{"compound": "Sn4TeSSe6", "space_group": "Cm, no. 8", "method": "r2SCAN+D3(BJ)", "remark": "doubtful: it includes the strain energy of another functional's geometry", "energy of mixing ΔE_mix (reference states: Sn2SSe3 and Sn2TeSe3, both in space group C2/m) [meV per atom]": 9.269}